DFT results

Cs2NaUBr6 [Fm-3m] by r2SCAN+rVV10 -> density 4.49 g/cm³, energy above competing phases 10 meV/atom, cohesive energy 3.67 eV/atom
SrCo3O6 [P-31c] by r2SCAN+U -> density 4.99 g/cm³, energy above competing phases 11 meV/atom
NaFe2GeN [Cmcm] by r2SCAN -> density 5.30 g/cm³, energy above competing phases 112 meV/atom, cohesive energy 3.89 eV/atom, states at Fermi level 0.33 per eV per atom
AgScP2S6 [P-31c] by PBE -> density 2.68 g/cm³, energy above competing phases -25 meV/atom, cohesive energy 3.86 eV/atom
Li2AgSn [F-43m] by r2SCAN -> density 5.70 g/cm³, cohesive energy 2.69 eV/atom, states at Fermi level 0.26 per eV per atom
LaPtAu [Pmma] by r2SCAN+rVV10 -> density 12.79 g/cm³, energy above competing phases 51 meV/atom, cohesive energy 5.68 eV/atom, states at Fermi level 0.47 per eV per atom
Li3La3Tl2In [P-62m] by r2SCAN -> density 6.42 g/cm³, energy above competing phases 20 meV/atom, cohesive energy 2.98 eV/atom, states at Fermi level 0.90 per eV per atom
V2Tc3Mn [P-3m1] by r2SCAN -> density 9.14 g/cm³, energy above competing phases 21 meV/atom, cohesive energy 5.51 eV/atom, states at Fermi level 0.66 per eV per atom